{"formula": "Si(CH3)3(ads) on Al-terminated CuAl2(001), θ phase", "xc": "rev-vdW-DF2", "shortest interfacial Si–Al bond, adsorbate Si to surface Al [Å]": 2.49, "d_C–Si of the adsorbed species [Å]": 1.90}